DFT results

## hexagonal ordered Si₀.₅Sn₀.₅ in P6₃mc, -1% [1-100] uniaxial strain
GFN1-xTB (tight binding) results
energy relative to the unstrained structure: 0.485 meV/atom
uniaxial tensile stress (negative in compression): -0.595 GPa

## monoclinic TaNbO₅ in Pm, (001) in-plane biaxial strain of -1.5%
PBEsol results
energy relative to the unstrained structure: 8.275 meV/atom
average in-plane stress (σ_xx + σ_yy)/2 (tensile > 0): -5.705 GPa

## tetragonal K₃Cl₂Br in I4/mmm, +1% [110] uniaxial strain
PET-OMAD-S (machine-learned potential) results
energy relative to the unstrained structure: 0.363 meV/atom
uniaxial tensile stress (negative in compression): 0.350 GPa

## monoclinic scandium orthoaluminate (ScAlO₃) in C2/m, (001) in-plane biaxial strain of +4.5%
rigid-ion Morse (force field) results
energy relative to the unstrained structure: 46.09 meV/atom
average in-plane stress (σ_xx + σ_yy)/2 (tensile > 0): 14.18 GPa

## Pb2TiSnO6 in I4mm, +1.5% biaxial strain in the (001) plane, other dimensions held
MACE-MPA-0 (machine-learned potential) results
energy relative to the unstrained structure: 5.095 meV/atom
average in-plane stress (σ_xx + σ_yy)/2 (tensile > 0): 3.518 GPa

## PdNi3Ge2Si2 in Pm, -0.5% biaxial strain in the (001) plane
PET-OMat-S (machine-learned potential) results
energy relative to the unstrained structure: 0.421 meV/atom
average in-plane stress (σ_xx + σ_yy)/2 (tensile > 0): -0.988 GPa

## monoclinic ordered Mg₀.₁₂₅Zn₀.₈₇₅O in C2/m, (001) in-plane biaxial strain of -1%
PET-OMAD-S (machine-learned potential) results
energy relative to the unstrained structure: 1.739 meV/atom
average in-plane stress (σ_xx + σ_yy)/2 (tensile > 0): -2.909 GPa

## NaAuF4 in I4/mcm, +2% biaxial strain in the (110) plane, other dimensions held
PBE results
energy relative to the unstrained structure: 2.315 meV/atom
average in-plane stress (σ_xx + σ_yy)/2 (tensile > 0): 1.247 GPa

## trigonal Ga₅AlN₆ in P3m1, (10-10) in-plane biaxial strain of -2.4%
r2SCAN results
energy relative to the unstrained structure: 17.02 meV/atom
average in-plane stress (σ_xx + σ_yy)/2 (tensile > 0): -10.35 GPa

## orthorhombic Ti₂N₂O in Cmc2₁, -1.5% [100] uniaxial strain
PBE results
energy relative to the unstrained structure: 1.299 meV/atom
uniaxial tensile stress (negative in compression): -1.535 GPa

## tetragonal copper iron tin sulphide (Cu₂FeSnS₄) in I-42m, +1.5% [110] uniaxial strain
PET-OMat-S (machine-learned potential) results
energy relative to the unstrained structure: 1.119 meV/atom
uniaxial tensile stress (negative in compression): 1.158 GPa

## In2Sb2Se3Te3 in Imm2, -1% uniaxial strain along [001]
PBEsol results
energy relative to the unstrained structure: 0.302 meV/atom
uniaxial tensile stress (negative in compression): -0.398 GPa